NiPd15B8 in #8 | r2SCAN | ρ: 9.63 g cm⁻³ | formation energy with respect to competing phases: 22 meV/atom | energy of cohesion: 5.08 eV/atom | total density of states (TDOS) at EF: 0.27 per eV per atom
Rb3Cu8Se6 in C2/m | r2SCAN+rVV10 | heat of formation: -0.6 eV/atom
Ir8As23P in Pm | r2SCAN | net spin moment: 0.0 μ_B/atom
LaGe in Pnma | PBEsol | mean linear thermal expansion coefficient at room temperature (full QHA, PBEsol): 11.6 ppm/°C | fraction of the positive expansion contribution compensated by NTE modes (mode Grüneisen parameter γi < 0) at room temperature, calculated with PBEsol: 0.00 %
Mn5Al8 in #217 | r2SCAN | mean energy for a set of vacant lattice sites: 1.16 eV
MgSn(BO3)2 in R-3 | DD-RSH-CAM with spin-orbit coupling | calculated difference between the lowest direct and fundamental band gaps (E_dir − Eg) in DD-RSH-CAM: 0.10 eV
T2-MgAl2C2 in #164 | r2SCAN+rVV10 | modulus of rigidity: 103 GPa | Young's modulus: 249 GPa
NiAuSb2 in #164 | r2SCAN | bulk modulus B: 103 GPa
CdZn4Se5 in #82 | r2SCAN | ρ: 5.36 g cm⁻³ | formation energy with respect to competing phases: 5 meV/atom | energy of cohesion: 2.78 eV/atom
CaNiIr in #74, neutral vacancy on the Ni sublattice (VNi) | r2SCAN | change in total supercell magnetisation on introducing a vacancy: 1.13 μ_B
Ca2CoRu3B4 (001) in #115 | RPBE | RPBE ΔE_ads(*H): -0.37 eV | ΔE_CO* (RPBE): -1.485 eV | H adsorption energy minus CO adsorption energy (RPBE): 1.12 eV
Cu6MoO8 in #200 | r2SCAN | ρ: 6.27 g cm⁻³ | formation energy with respect to competing phases: 141 meV/atom | energy of cohesion: 4.38 eV/atom
GeSb2Te4 in #160 | HSE06+D3 | net spin moment: 0.0 μ_B/atom
Ba3AlSb3 in Cmce | DD-r2SCANH with spin-orbit coupling | calculated band gap: 1.0 eV
CdZnSn2As4 in I-4, Se on As's site | a hydrogen-like model (on r2SCAN's band mass) (remark: a hydrogen-like estimate) | EC − ED (HSE06): 0.00 eV | HSE06-calculated depth ΔE of the deepest defect level from the closer of Ec and Ev: 0.00 eV
Rb2Ba6Sb5HO (001) in #140 | r2SCAN+rVV10 | ionization energy: 2.1 eV
MgZn4Se5 in #156 | r2SCAN | ρ: 4.82 g cm⁻³ | formation energy with respect to competing phases: 14 meV/atom | energy of cohesion: 2.99 eV/atom
La3WO7 in #11 | r2SCAN+U | heat of formation: -3.4 eV/atom
TiFeNi6 (201) in #123 | r2SCAN (remark: on (201), with the saddle 1.06 eV below the gas) | Ea(CO2(g) dissociative adsorption, r2SCAN): 0.00 eV
Ca2MgCu2 (11-3) in #15 | r2SCAN | E_vac − EF: 3.1 eV
SrMg2N2 in P-3m1 | G₀W₀@r2SCAN | calculated smallest vertical QP gap minus fundamental QP gap (G₀W₀ without e–h interaction): 0.00 eV
Ag16ScGa15Se24S8 in #1 | HSE06 | net spin moment: 0.0 μ_B/atom
K3CuS2 in #167 | HSE06 | calculated band gap: 3.3 eV
Na2UTiO6 in #14 | HSEsol | net spin moment: 0.0 μ_B/atom
BaPdBi in #62 | r2SCAN | heat of formation: -0.8 eV/atom
Sn2O3 in R-3 | vdW-DF-cx | heat of formation: -1.5 eV/atom
Nb5Pt3 in #65 | r2SCAN | ρ: 12.97 g cm⁻³ | formation energy with respect to competing phases: 75 meV/atom | energy of cohesion: 6.66 eV/atom | total density of states (TDOS) at EF: 0.70 per eV per atom
Cu2ZnSiTe3S in #8, neutral vacancy on the S sublattice (VS), under sulfur-rich conditions | r2SCAN+rVV10 | formation energy E_f: 3.0 eV
Hf3Nb2Al3 in #193 | r2SCAN, from the Fermi surface | ⟨ωp⟩: 2.55 eV
ZrV15P64 in C2 | r2SCAN | calculated band gap: 0.0 eV
TiTa2Fe8Al in #156 | r2SCAN | net spin moment: 1.3 μ_B/atom
NaIr2Si2 in #139 | r2SCAN | ρ: 9.47 g cm⁻³ | formation energy with respect to competing phases: -43 meV/atom | energy of cohesion: 5.60 eV/atom | total density of states (TDOS) at EF: 0.45 per eV per atom